Computed values

[r²SCAN] YSc3Rh4 intermetallic in R-3m: reflection dip wavelength λ_dip = 430 nm, reflectance at the dip = 28 %
[r²SCAN] samarium ruthenium silicide SmRuSi in P4/nmm: reflection dip wavelength λ_dip = 620 nm, reflectance at the dip = 40 %